Computed values

compound	symmetry	system	theory	remark	result
SrCu2Sb2	P4/nmm	+0.5% (001) biaxial strain	DFT-r2SCAN	-	mean density of states in a window of roughly ±0.2 eV centred on EF 0.299 states/eV per atom; ΔE vs. the undeformed cell 0.296 meV per atom; mean in-plane normal stress in the tension-positive convention 0.444 GPa
B2 ScPt	Pm-3m	-	DFT-PBE	-	mean density of states in a window of roughly ±0.2 eV centred on EF 0.629 states/eV per atom; mean Fermi velocity ⟨vF⟩ 6.868 10⁵ m/s; GH 42.18 GPa; Young's modulus (Voigt–Reuss–Hill average) 114.9 GPa; elastic constant C11 177.9 GPa; elastic constant C12 118.6 GPa
KTi2TaO6	P4mm	15 GPa	AM05	not the ground state	mean density of states in a window of roughly ±0.2 eV centred on EF 0.271 states/eV per atom; spin polarisation of the electronic states near the Fermi level 74.49 %; maximum spin magnetic moment on a single atom 1.189 Bohr magnetons
MnFePd6	P4/mmm	-	DFT-PBEsol	-	mean density of states in a window of roughly ±0.2 eV centred on EF 0.724 states/eV per atom; spin polarisation of the electronic states near the Fermi level -10.72 %; maximum spin magnetic moment on a single atom 3.717 Bohr magnetons